Calculated properties

monoclinic Sn2HgNa6 in C2/m was studied in r²SCAN, where its mean distance between the mercury site and the 2 closest atoms equals 2.746 angstrom. Within r²SCAN, Rb2KHg3Bi2 in R-3m (remark: doubtful: a label or description may not fit the structure that was computed) is found to have a mean distance between the mercury site and the 2 closest atoms of 3.178 angstrom. monoclinic Hg4KRbCs6P4 in Cm was studied in PBEsol, where its mean distance between the mercury site and the 2 closest atoms equals 2.649 angstrom.